Calculated properties

| Formula | Space group | System | Method | Remark | Result |
|---|---|---|---|---|---|
| Cd$_2$SeTe | I$\bar{4}$2d | - | DFT-r2SCAN | doubtful | average ε$_∞$ 7.118; directionally averaged long-wavelength refractive index 2.668 |
| Mo$_3$Cu$_2$Al$_3$ | P3m1 | - | DFT-PBEsol | - | bulk modulus B 151 GPa |
| Zn$_3$Zr$_2$TiN$_6$ | P31m | - | DFT-HSE06 | doubtful: it includes the strain energy of another functional's geometry | excess enthalpy over a mechanical mixture of P3m1 ZnZrN$_2$ and P3m1 ZnTiN$_2$ 9.166 meV/atom |
| Mg2CdBN3 | P63/mmc | - | DFT-r2SCAN | - | density 3.697 g/cm³; average nearest-neighbor distance 1.779 Å; unit-cell parameter a 3.684 Å; c 16.35 Å; mean bond length between the Cd site and its 3 nearest neighbours 2.127 Å |
| GeSi5 | I-4m2 | at 1 GPa | vdW-DF3-opt2 | - | average volume per atom 20.5 A^3/atom |
| LiHfRhPb | F$\bar{4}$3m | - | DFT-r2SCAN | without LO-TO splitting | highest optical phonon frequency at Γ 365 1/cm |
| InAlP$_2$ | P$\bar{4}$m2 | ε$_{biax}$ = +1% in the (110) plane | GFN1-xTB (tight binding) | - | average volume per atom 23.9 A^3/atom |
| CoNiCu | Imm2 | - | MACE-MPA-0 (machine-learned potential) | - | lowest zone-centre optic mode frequency (negative when imaginary) 160.4 1/cm |
| GaGeIO$_6$ | P312 | - | DFT-PBEsol | doubtful | static dielectric constant ε$_0$ 61.9 |
| ScCuSe$_2$ | R$\bar{3}$m | - | LDA (VWN) | - | calculated band gap 0.79 eV |
| Pd$_2$AuZn$_3$ | P4/mmm | under 2.5 GPa | DFT-r2SCAN | - | unit-cell parameter a 2.935 Å; c 9.948 Å; density 11.74 g/cm³; average nearest-neighbor distance 2.638 Å; minimum first-shell distance around Au 2.732 Å; longest center-to-vertex distance in the Au coordination polyhedron 2.935 Å |
| Ba2AlNbO6 | Fm-3m | - | N12-SX | doubtful | hole effective mass (harmonic mean over directions) 1.258 mₑ |
| LaGaF$_6$ | Fm$\bar{3}$m | - | DFT-PBEsol | - | ΔH$_f$ -3.37 eV atom⁻¹ |
| Ca$_2$LaS$_3$ | P$\bar{3}$m1 | - | DFT (LDA) | - | density of states within about 0.2 eV of the Fermi energy 0.254 states/eV per atom |
| CsRbBi$_2$F$_8$ | C2 | - | SevenNet-l3i5+D3(BJ) (machine-learned potential) | - | ΔH$_f$ -2.67 eV atom⁻¹ |
| InNbO$_4$ | P2/c | - | HSE06+BSE | - | binding energy of the lowest zero-momentum exciton 0.545 eV; optical gap (lowest bright exciton) 4.457 eV; index of refraction n at a wavelength of 589 nm accounting for electron-hole attraction 2.326 |
| Zn$_2$HgAsI$_3$ | Pm | biaxially strained by +2.4% in the (010) plane, cell otherwise fixed | OFR2 | - | calculated min. direct gap 0.933 eV |
| Li$_2$PdGa | F$\bar{4}$3m | - | HISS | - | density of states within about 0.2 eV of the Fermi energy 0.295 states/eV per atom; Fermi velocity averaged over the Fermi surface 10.73 10⁵ m/s |
| L10 ZnPt | P4/mmm | on the lattice of MnPt | WC | - | calculated band gap 0.00 eV |
| Hf2SnGeO8 | Cmm2 | - | DFT-PBEsol | - | hole effective mass (harmonic mean over directions) 1.863 mₑ; Voigt–Reuss–Hill shear modulus 103.5 GPa; Young's modulus (Voigt–Reuss–Hill average) 267.3 GPa; VRH Poisson's ratio 0.291; polycrystalline longitudinal sound velocity 6.608 km/s |
| RbCdSbBr3Cl3 | P1, #1 | +1.6% uniaxial deformation along [100], cell otherwise fixed | PET-OMat-S+D3(BJ) (machine-learned potential) | doubtful: it relaxed to a cell whose proportions differ from the given one's by over 8% | ΔE vs. the undeformed cell 0.639 meV/atom; axial stress under uniaxial loading (tensile positive) 0.369 GPa |
| WSnS$_2$Se$_2$ | R3m | - | r2SCAN+rVV10 | without LO-TO splitting | highest optical phonon frequency at Γ 391 1/cm |
| Mo$_2$SiGe | Cmmm | - | OFR2 | - | ΔH$_f$ 0.12 eV atom⁻¹ |
| Pd4Ag3Au | R-3m | - | DFT-PBEsol | - | average volume per atom 15.5 A^3/atom |
| Nb5WC3N3 | P3m1 | - | TPSS | - | average volume per atom 10.8 A^3/atom |
| NaAlS$_2$ | R$\bar{3}$m | - | GW (G0W0 from r2SCAN) | - | calculated band gap 4.19 eV |
| CsIBr2 | R-3m | - | DFT-HSE06 | - | average volume per atom 42.6 A^3/atom |
| Pd$_5$Pt | P4/mmm | lattice parameters set to Pd$_5$Ni values | OFR2 | - | calculated band gap 0.00 eV |
| Ba2Zn2SnAs | P-6m2 | - | DFT-PBEsol | without LO-TO splitting | highest optical phonon frequency at Γ 202 1/cm |
| Cs$_4$H$_3$F | I4/mmm | - | DFT-HSE06 | - | calculated min. direct gap 3.401 eV; hole effective mass (harmonic mean over directions) 0.701 mₑ |
| SrMg$_2$PtZn | I4mm | - | PET-OMat-S (machine-learned potential) | without LO-TO splitting | highest optical phonon frequency at Γ 260 1/cm |
| Ga3AlB3N7 | R3m | at 8 GPa | DFT-HSE06 | - | calculated band gap 3.98 eV |